DFT results

## orthorhombic RbAlH$_{2}$ [Cmcm, no. 63]
DFT-HSE06 results
calculated energy gap: 1.64 eV

## cubic MnFeAu$_{2}$ [Fm$\bar{3}$m, no. 225]
r2SCAN+rVV10 results
volume per atom: 15.7 A^3/atom